Calculated properties

A free-standing 0.7 nm thick (110) film of Ta [Im-3m] (3 atomic layers, with 6.5 N atoms/nm² adsorbed in an ordered layer on the top face) was studied in DFT (r2SCAN), where its density of states at the Fermi energy per conductor atom equals 1.14 states/(eV atom).